Simulation summary

crystal & space group & system & method & remark & result \\
\hline
Nb$_2$GaC MAX phase & - & - & hybrid DFT (HSE06) & - & calculated bandgap energy 0.00 eV \\
FeMoO4 (iron(II) molybdate) & F-43m & W_Mo center, 1 in every 4 substituted & DFT (r2SCAN) & - & lattice constant a 8.492 angstrom; avg. dopant–NN distance (4 neighbors) 1.777 angstrom; relative variation of the volume per atom 0.469 % \\
rhombohedral Mg$_2$Hf$_2$Pt$_3$ & R3m & substitutional Ag impurity at the Mg site (13-fold site), sublattice concentration 1/8 & hybrid DFT (HSE06) & doubtful: it includes the strain energy of another functional's geometry & substitutional energy 1.38 eV \\
triclinic CuClI & P$\bar{1}$ & (1 0 0)-oriented surface, film thickness 12.1 Å & r2SCAN+D4+SOC & - & vacuum work function 6.10 eV \\
tetragonal RhNi$_4$ & I4/mmm & (1 1 0)-oriented surface, film thickness 3.6 Å & DFT (r2SCAN) & doubtful & magnetic moment per atom 0.90 μB/atom \\
cubic ZrRhAs & F$\bar{4}$3m & (1 1 0)-oriented surface, film thickness 8.5 Å & DFT (r2SCAN) & - & electron affinity χ 3.67 eV \\
CeCo2Ge2 & I4/mmm & (100) surface, 4.0 Å film & SevenNet-0 (machine-learned potential) & - & surface energy per unit area 0.99 J m⁻² \\
CdClI & - & substitutional Br impurity at the Cl site in a sheet, sublattice concentration 1/12 & DFT (LDA) & - & substitutional energy 0.20 eV \\
orthorhombic TiIn & Pmma & (1 1 0)-oriented surface, film thickness 10.2 Å & DFT (r2SCAN) & - & vacuum work function 3.97 eV \\
monoclinic HfH$_2$Se$_2$ & C2/m & - & DFT (r2SCAN) & - & E$_f$ -0.92 eV per atom \\
monoclinic AuAlS$_2$ & P2/c & (0 1 0)-oriented surface, film thickness 14.1 Å & HSE03 & doubtful: it includes the strain energy of another functional's geometry & surface energy per unit area 0.17 J m⁻² \\
monoclinic Na$_5$Cl$_4$Br & C2/m & - & r2SCAN+D3(BJ) & - & calculated smallest valence-to-conduction band gap at the same k-point 5.305 eV \\
rhombohedral CsRbO & R3m & (11$\bar{2}$0)-oriented surface, film thickness 6.2 Å & MGGAC & - & ionization energy 2.17 eV \\
monoclinic Zr$_2$Mo$_3$Ge$_4$ & P2$_1$/c & - & DFT-PBEsol & - & DOS within ~0.4 eV of E$_F$ 0.648 states/eV per atom; Hill-averaged shear modulus G$_H$ 86.71 GPa; VRH-averaged elastic modulus E 225.0 GPa; ν$_{VRH}$ 0.297; longitudinal wave velocity of the polycrystalline aggregate 5.905 km s⁻¹; transverse wave speed c$_T$ in a polycrystalline solid 3.172 km s⁻¹ \\
B20 PtAl & P213 & Mn substituting for Pt, 6.25% Mn & MS1 & - & DOS within ~0.4 eV of E$_F$ 0.185 states/eV per atom; spin polarization around the Fermi energy -35.86 %; net spin magnetization integrated over the cell 3.962 Bohr magnetons; largest atomic spin magnetic moment 3.599 Bohr magnetons \\
tetragonal InAl$_2$As$_2$Sb & I$\bar{4}$m2 & (1 0 0)-oriented surface, film thickness 10.6 Å & DFT (LDA) & - & electron affinity χ 4.36 eV \\
CuGeO3 & - & sheet & DFT-PBEsol & - & electron affinity χ 6.04 eV \\
rhombohedral CrNbCN & R3m & (11$\bar{2}$0)-oriented surface, film thickness 4.6 Å & hybrid DFT (HSE06) & - & calculated bandgap energy 0.00 eV \\
orthorhombic CsRbH$_2$ & Cmmm & neutral missing Rb atom, 32-atom supercell at +1.2% (110) epitaxial strain & DFT (LDA) & - & calculated largest gap near E$_F$ 2.268 eV; calculated highest occupied to lowest unoccupied eigenvalue gap 0.000 eV \\
orthorhombic InGa$_2$YSc$_2$N$_6$ & Amm2 & - & DFT (r2SCAN) & doubtful: the cell and its end members may not have kept one structure & InGa$_2$Sc$_3$N$_6$–InGa$_2$Y$_3$N$_6$ mixing energy (Amm2 endmembers as reference) 13.31 meV per atom \\
rhombohedral Sc$_4$Pd$_2$AuGa & R$\bar{3}$m & - & PET-OMat-S (machine-learned potential) & - & min. optical phonon freq. at Γ (imag. as negative) 36.19 cm^-1 \\
tetragonal Y$_4$AgZn & P4/mmm & (1 1 0)-oriented surface, film thickness 5.0 Å & DFT (r2SCAN) & - & mean distance to the closest neighbouring atom 2.936 angstrom; slab thickness between the outermost nuclei 2.417 angstrom; minimum interatomic distance 2.935 angstrom \\
tetragonal Cr$_2$Co & I4/mmm & neutral Cr antisite on the Co site, simulation box of 27 atoms & MS-PBEl & - & DOS within ~0.4 eV of E$_F$ 0.880 states/eV per atom \\
tetragonal PdCu$_2$In & P4/mmm & neutral Cu antisite on the Pd site, simulation box of 32 atoms & hybrid DFT (HSE06) & - & DOS within ~0.4 eV of E$_F$ 0.288 states/eV per atom \\